We ran hybrid DFT (HSE06) on a (010)-oriented surface of ordered PbS₀.₂₅Se₀.₂₅Te₀.₅ [No. 12] (8.8 Å thick layer) and found that its IP is 5.08 eV.